{"formula": "bare TiN(100) vs. amorphous SiO2 (4.1 OH nm⁻²)", "case": "initial uptake of tricarbonyl(trimethylenemethane)ruthenium after the inhibitor acetylacetone (enol) (100 Pa; a layer with a one-molecule gap in each cell wherever it stays), precursor at 10 Pa", "xc": "transition-state theory on optB88-vdW//r²SCAN+rVV10 (no better than guessing on published processes)", "remark": "r2SCAN+rVV10 missed its lab check on sticking probabilities; first steps on ideal surfaces, not a film's selectivity; one patch of a glass that a learned potential made; the limits are for a further step that takes 1 s or no time; the reference surface relaxed to a lower form; the slab has a lower form; this approach missed its lab check on selectivity; uptake on TiN(100) may be too low", "lower-bound log₁₀ uptake-rate ratio, TiN(100)/SiO2, at 250 °C": -20.1, "lower-bound log₁₀ uptake-rate ratio, TiN(100)/SiO2, at 350 °C": -17.0, "upper limit of log10 of the uptake rate on TiN(100) over that on SiO2 at 250 °C": -17.8, "upper limit of log10 of the uptake rate on TiN(100) over that on SiO2 at 350 °C": -13.1}